Task: estimate the r2SCAN+rVV10 result for Ag at the Ni position (Ag_Ni) in Ni₂As [Fm3̄m] (substituted fraction x = 1/16).
Answer: mean density of states in a window of roughly ±0.4 eV centred on EF 0.770 states/eV per atom